Within DFT-PBE, Ac1 Au1 Zn1 (P6₃/mmc, No. 194) is found to have a mass per unit volume of 10.51 g cm⁻³, an energy above the convex hull of competing phases of -20 meV/atom, an atomization energy per atom of 3.27 eV per atom and an electronic DOS g(E_F) of 0.69 per eV per atom.
Within r2SCAN+rVV10, Pb6 Te7 Tl2 (Fm3̄m, No. 225) is found to have a mass per unit volume of 8.07 g cm⁻³, an energy above the convex hull of competing phases of 166 meV/atom, an atomization energy per atom of 3.02 eV per atom and an electronic DOS g(E_F) of 0.34 per eV per atom.
Mn2 N6 Th3 (I4/mmm, No. 139) was studied in DFT-r2SCAN, where its mass per unit volume equals 10.21 g cm⁻³, its atomization energy per atom equals 6.30 eV per atom and its electronic DOS g(E_F) equals 0.026 per eV per atom.
Within DFT-r2SCAN, Ba1 Bi1 Li1 (Pnma, No. 62) is found to have a mass per unit volume of 6.00 g cm⁻³, an energy above the convex hull of competing phases of 7 meV/atom and an atomization energy per atom of 2.99 eV per atom.
Fe2 Hf1 P2 (Pnma, No. 62) was studied in DFT-r2SCAN, where its mass per unit volume equals 9.41 g cm⁻³ and its atomization energy per atom equals 5.24 eV per atom.
Within DFT-r2SCAN, Ca1 In4 Ni1 (Cmcm, No. 63) is found to have a mass per unit volume of 6.90 g cm⁻³, an energy above the convex hull of competing phases of 14 meV/atom, an atomization energy per atom of 3.10 eV per atom and an electronic DOS g(E_F) of 0.33 per eV per atom.
Within DFT-r2SCAN, Nb1 S2 Ti1 (P6̄m2, No. 187) is found to have a mass per unit volume of 5.59 g cm⁻³, an energy above the convex hull of competing phases of 32 meV/atom, an atomization energy per atom of 5.62 eV per atom and an electronic DOS g(E_F) of 0.59 per eV per atom.
Within r2SCAN+rVV10, Ag1 Au1 I2 (I4̄2d, No. 122) is found to have a mass per unit volume of 6.87 g cm⁻³, an energy above the convex hull of competing phases of 123 meV/atom and an atomization energy per atom of 2.51 eV per atom.
F3 K1 V1 (I4/mcm, No. 140) was studied in r2SCAN+U, where its mass per unit volume equals 3.47 g cm⁻³ and its energy above the convex hull of competing phases equals -22 meV/atom.
Bi1 Rb1 Se2 (R3̄m, No. 166) was studied in r2SCAN+rVV10, where its mass per unit volume equals 5.94 g cm⁻³, its energy above the convex hull of competing phases equals -43 meV/atom and its atomization energy per atom equals 3.11 eV per atom.
Within DFT-r2SCAN, Ti2GeC MAX phase (P63/mmc) is found to have a mass per unit volume of 5.63 g cm⁻³, an energy above the convex hull of competing phases of -9 meV/atom, an atomization energy per atom of 6.10 eV per atom and an electronic DOS g(E_F) of 0.39 per eV per atom. Experiment gives it a density of 5.68 g/cm³ (theoretical density from lattice parameters).
Ga1 Gd3 O6 (Cmc2₁, No. 36) was studied in DFT-PBE, where its mass per unit volume equals 7.48 g cm⁻³, its energy above the convex hull of competing phases equals -4 meV/atom and its atomization energy per atom equals 6.32 eV per atom.